First-principles data

compound, case, theory, remark, core-level Hf 4f7/2 binding-energy shift (relative to the substrate's own line) [eV], initial-state part of the Hf 4f7/2 shift (relative to the substrate's own line) [eV], final-state (screening) part of the Hf 4f7/2 shift (relative to the substrate's own line) [eV]
"hydroxylated (1̄11) surface of monoclinic HfO₂ (2.3 terminal OH/nm², 2.3 bridging OH/nm², 2.3 H₂O/nm²)", "surface Hf atom (bonded to 6 O, and to O of the adsorbate; 1.9 Å below the adsorbate-free surface's top heavy atom) beside reacted acetylacetone (enol) (split into C5H7O2 (on Hf) and H (on O)), 0.76 nm⁻² coverage", r²SCAN ΔSCF on r²SCAN+rVV10 geometries, "its lab check passed, but had no case like this; other products may be lower; less sure for a transition metal in a compound", 0.29, 0.17, 0.12